{"formula": "CrO(OH)", "sg": "Pmn21", "case": "start: HSE06", "xc": "DFT (HSE06)", "band gap of the HSE06 run from which G0W0 starts [eV]": 4.37}
{"formula": "rhombohedral Ni2ScRuO6", "sg": "R3", "case": "start: HSE06", "xc": "DFT (HSE06)", "band gap of the HSE06 run from which G0W0 starts [eV]": 2.22}
{"formula": "monoclinic MnScO3", "sg": "Cc", "case": "start: HSE06", "xc": "DFT (HSE06)", "band gap of the HSE06 run from which G0W0 starts [eV]": 1.78}
{"formula": "Co3F8", "sg": "C2/m", "case": "start: HSE06", "xc": "DFT (HSE06)", "band gap of the HSE06 run from which G0W0 starts [eV]": 2.15}
{"formula": "tetragonal vanadium antimonate", "sg": "I4_1md", "case": "start: HSE06", "xc": "DFT (HSE06)", "band gap of the HSE06 run from which G0W0 starts [eV]": 1.79}
{"formula": "orthorhombic sodium nickel fluoride", "sg": "Cmcm", "xc": "DFT (HSE06)", "band gap of the HSE06 run from which G0W0 starts [eV]": 6.32}
{"formula": "CdCl2-type cobalt chloride", "xc": "DFT (HSE06)", "band gap of the HSE06 run from which G0W0 starts [eV]": 4.19}
{"formula": "FeF2", "sg": "Pbca", "case": "start: HSE06", "xc": "DFT (HSE06)", "band gap of the HSE06 run from which G0W0 starts [eV]": 3.70}
{"formula": "rhombohedral InCrO3", "sg": "R3c", "case": "start: HSE06", "xc": "DFT (HSE06)", "band gap of the HSE06 run from which G0W0 starts [eV]": 3.45}
{"formula": "tetragonal iron(II) oxide", "sg": "I4/mmm", "xc": "DFT (HSE06)", "band gap of the HSE06 run from which G0W0 starts [eV]": 2.26}
{"formula": "perovskite rubidium manganese fluoride", "sg": "Pm-3m", "xc": "DFT (HSE06)", "band gap of the HSE06 run from which G0W0 starts [eV]": 5.45}
{"formula": "CrVO4-type iron phosphate", "xc": "DFT (HSE06)", "band gap of the HSE06 run from which G0W0 starts [eV]": 3.38}